Calculated properties

Compound & Space group & Case & Functional & Remark & Conduction band minimum below the vacuum level [eV] & expt. \\
\hline
(11-20)-oriented wurtzite SiGe surface & P6_3mc & 5.8-Å-thick slab passivated with hydrogen & DFT-r2SCAN & - & 2.8 & - \\
tungsten sulfide WS2 & - & two-dimensional (2D) nanosheet & DFT-r2SCAN & - & 4.0 & - \\
(010)-oriented orthorhombic As2 O1 Si2 surface & Cmc2_1 & film thickness 12.6 Å & HSE06@PBE & - & 4.2 & - \\
(110)-oriented rock-salt MgO surface & - & film thickness 9.0 Å & DFT-PBE & - & 2.7 & MgO (rocksalt, Fm-3m): electron affinity 0.85 eV (300 K) \\
S1 Se1 Sn1 & - & Vac_Sn^0 defect (next to 2 S and 4 Se) in a sheet, calculated in a cell of 27 atoms & DFT-r2SCAN & doubtful & 5.1 & - \\
rhombohedral zinc cadmium chloride Zn3CdCl8 & R-3m & two-dimensional (2D) nanosheet, 1-layer & rev-vdW-DF2 & - & 3.8 & - \\
(11-20)-oriented trigonal gallium aluminum arsenide GaAlAs2 surface & P3m1 & film thickness 10.0 Å & DFT-PBEsol & - & 4.0 & - \\
(11-20)-oriented trigonal mercury zinc sulfide HgZnS2 surface & P3m1 & film thickness 4.0 Å & HSE06@PBE & - & 3.7 & - \\
(010)-oriented monoclinic Ge1 N4 Si2 surface & P2_1/m & film thickness 5.9 Å & HSE06@PBE & - & 4.1 & - \\
SnGeS2Se2 & Pm & sheet, 3 layers & vdW-DF-cx & doubtful & 5.5 & - \\
(010)-oriented monoclinic indium gallium aluminum phosphide In2GaAl2P5 surface & Cm & film thickness 6.0 Å & DFT-r2SCAN & - & 4.9 & - \\
CdI2-type HfSe2 & - & two-dimensional (2D) nanosheet, thickness of 3 layers & PBE+D3(BJ) & - & 5.1 & - \\
(100)-oriented tetragonal As2 Ga5 P3 surface & I-4m2 & film thickness 7.9 Å & DFT-PBE & - & 4.0 & - \\
(0001)-oriented corundum-type In2O3 surface & - & film thickness 9.8 Å & HSE06@PBE & - & 5.0 & In2O3 (Ia-3): electron affinity 4.5 eV \\
Mg4SSe3 & P-6m2 & (11-20) surface, 8.9 Å film & DFT-r2SCAN & - & 2.8 & - \\
rhombohedral Ga1 In1 Se1 Te1 & R3m & two-dimensional (2D) nanosheet, thickness of 3 layers & DFT (LDA) & doubtful & 5.1 & - \\